According to harmonic transition-state theory on optB88-vdW//rev-vdW-DF2, Ru(C₆H₆)(chd)* → Ru(cyclo[CCHCHCHCHCH])(chd)* + H* on the Ru(0001) surface carrying 1.3 adsorbed C₆H₆ per nm² (1.59 nm² cell, chd: 1,3-cyclohexadiene) (remark: the same calculation in rev-vdW-DF2 missed its lab check on clean surfaces' barriers; an adsorbate's ring lies on the surface, and has nearly left its metal; the barrier may be too high, as the path starts above the reactants' lowest state) has a log10(k_rev/s⁻¹) at 300 °C, per site at unit coverages of -12.0.
According to HSE06 ΔSCF on r2SCAN+rVV10 geometries, an O atom (bonded to C, and to Al of the surface; accepting an H bond from O) of intact adsorbed acetylacetone (enol) on bare (11̄02) surface of α-Al₂O₃ (adsorbate coverage of 0.82 per nm²) (remark: not checked against measurements; at best metastable, as a reacted form is lower) has a shift in oxygen 1s binding energy from that of oxygen bonded to carbon in acetylacetone vapor of 1.10 eV.
According to optB86b-vdW on r2SCAN geometries, a Sc substitutional on Si (Sc_Si) in RhSi [Pnma] (rich limits from the elemental reference phases or the onset of spontaneous vacancy formation, neglecting secondary compound phases) (remark: not checked against measurements) has a solution energy of Sc under Rh-rich conditions, relative to bulk Sc of -0.82 eV and a solution energy of Sc under Si-rich conditions, relative to bulk Sc of 0.75 eV.
At the level of a mean-field microkinetic model on optB88-vdW//rev-vdW-DF2 (worse than guessing on published processes), thermal rhodium ALD on Rh(100) with CpRh(ethylene)2 pulsed first and HCOOH second (doses: 10 Pa for 2 s then 100 Pa for 10 s, with 5 s purges) (remark: this model missed its lab check; the precursor already loosens a ligand as it lands; the model has no sink for the precursor's carbon, so any that stays limits growth; self-limited growth, with solid C favoured; the cycles swing, perhaps falsely, and their mean is taken) shows a net Rh deposition per ALD cycle at 400 °C of 0.41 atoms/nm².
According to r2SCAN molecular dynamics, one impact of a neutral 35 eV Ar atom on fluorinated monoclinic HfO₂(1̄11) at a coverage of 18.3 F nm⁻² (normal incidence, aimed 0.1 Å from the highest atom (F), path passing 0.08 Å from F 1.8 Å above the top and 0.69 Å from Hf at the top, slab at 0 K, depth below the host's highest atom (negative above)) (remark: the total energy wasn't well conserved; one trajectory, not a mean) has a potential energy change at 1 fs of 0.00 eV, a potential energy change at 6 fs of 0.15 eV, a potential energy change at 11 fs of 2.10 eV, a potential energy change at 16.6 fs of 12.18 eV, a potential energy change at 19.4 fs of 16.53 eV and a potential energy change at 42.1 fs of 10.59 eV.
According to PBEsol ΔSCF on r2SCAN+rVV10 geometries, a Ge atom (in GeH2; bonded to 2 H, and to 2 O of the surface) of the adsorbed product of the step O-H* + O-GeH3* → (O)2GeH2* + H2 (earlier: Ge2H6 binds at O-H and loses GeH3 as GeH4; GeH3 = germyl) on a-SiO₂ with OH coverage of 4.1 nm⁻² (adsorbate coverage of 0.69 per nm²) (remark: its lab check passed, but had no case like this; one small patch, and a learned potential made the glass; the surface is metastable, as it has a lower form; a 3p hole stands in for the 3d one; the product may have lower forms) has a Ge 3d5/2 BE (vs. E_vac of the adsorbate-free surface, one-point calibration to experiment) of 37.72 eV.
At the hybrid DFT (HSE06) level, V_O near the a-Al₂O₃/bixbyite-In₂O₃(001) interface (a-Al₂O₃ side, 3.0 Å from interface 1, site with 3 Al nearest neighbors) (remark: one site in one model; one charge is only metastable; this method missed its lab check) shows a +1/0 transition level above the VBM of bixbyite In₂O₃ of 2.79 eV, a transition level below conduction band of bixbyite In2O3 (+1/0) of -0.19 eV, a thermodynamic charge-state transition energy (+1/0) measured from the valence band top of amorphous Al₂O₃ of 2.84 eV and a trap level (+1/0) below EC of a-Al₂O₃ of 2.60 eV.
According to HSE06 ΔSCF on r2SCAN+rVV10 geometries, an O atom (bonded to C, and to Ga of the surface) of intact adsorbed acetic acid on bare In0.5Ga0.5As(110) (coverage 0.69 per nm²) (remark: its lab check passed, but had no case like this; the alloy is an ordered stand-in; less sure, as electrons probably drifted into a level that the hole pulls down) has an O 1s BE (vs. E_vac of the adsorbate-free surface, one-point calibration to experiment) of 537.69 eV.
At the rev-vdW-DF2 level, an ordered monolayer of the sulfonic acid C4H10O3S (R-SO3H → RSO3* + H*, R = butyl, H* on a surface anion) on bare GaN(10-10) (2.43 molecules per nm², 2 per cell) shows a number of gauche defects in the tails of 1 per cell, an average number of molecule–surface bonds of 2 per molecule and an average O(molecule)–Ga(surface) bond distance of 1.99 Å.
At the HISS + one-dimensional multiphonon theory with HSE06 coupling level, a Rh substitutional on Hf (Rh_Hf) in ordered Hf₀.₅Zr₀.₅O₂ [Pc] (spin magnetic moments of 1 and 0 μB in charge states -2 and -3, respectively, metastable in charge state -2) (remark: depends on where the coupling is taken; such values missed their lab check badly, and real capture can be far faster) shows a direct multiphonon electron capture cross-section at room temperature, charge state -2 of 1.6e-19 cm².
According to PBEsol on HSE06 geometries, a Hg substitutional on Ga (Hg_Ga) in β-Ga₂O₃ (charge 0, spin 1/2, on the Ga site with 6 O at a mean 2.00 Å, about C1 symmetry, nucleus: O with 3 Ga at 1.88 to 2.13 Å and 1 Hg at 2.15 Å, 2.15 Å from the atom with the most spin) has a ¹⁷O isotropic hyperfine coupling constant of -34.9 MHz, an A_dip(¹⁷O) (A∥ = A_iso + 2A_dip) of -31.1 MHz, a quadrupolar coupling constant χ of oxygen-17 of 2.95 MHz and a net unpaired spin inside the atomic Voronoi polyhedron of 0.193 electrons.
According to LAK on r2SCAN geometries, an O atom (bonded to 3 Ga; 2.74 Å from the defect) at an O vacancy holding one H (charge -1; as H on metal; the missing O was bonded to 2 Ga and 1 Zn; nearest metals Zn at 1.6 Å, Ga at 1.7 Å, Ga at 1.9 Å, Ga at 3.2 Å and Ga at 3.2 Å) in amorphous mixed oxide of indium, gallium and zinc in the atomic proportions 1:4:1 (remark: such values missed their lab check; a learned potential made the glass; metals trap two of the electrons, and in HSE06 such forms are almost never as stable as charge +1) has a C_Q(¹⁷O) of 5.71 MHz.